Calculated properties

Crystal & Symmetry & Case & Functional & Film thickness t between the outermost non-hydrogen atom centers [angstrom] & d$_{min}$ (non-H atoms only) [angstrom] \\
\hline
Ge & - & (1 1 1) slab, d$_{slab}$ = 6.6 Å, hydrogen termination & DFT-PBE & 4.043 & 2.474 \\
3C-SiC & F$\bar{4}$3m & (1 1 0) slab, d$_{slab}$ = 13.9 Å, hydrogen termination & DFT-PBE & 12.35 & 1.874 \\
SiGe & R-3m & (0001) surface, 19.4 Å film, hydrogen-capped & DFT-PBE & 16.84 & 2.360 \\
diamond cubic Si & Fd-3m & (111) surface, 18.8 Å film, hydrogen-capped & DFT-PBEsol & 16.41 & 2.346 \\